yttrium indium oxide (Y3In5O12) in Ia-3d, #230, (211) face by r2SCAN meta-GGA (remark: may be polar) => E_surf 1.36 J/m^2
barium rhodium oxide (Ba3RhO5) in Immm, #71, (001) face by r2SCAN meta-GGA => E_surf 0.70 J/m^2
YO in R-3m, (02-21) surface by r2SCAN meta-GGA => E_surf 1.07 J/m^2
Fe5Co3 in Im-3m, (321) surface by r2SCAN meta-GGA => E_surf 2.93 J/m^2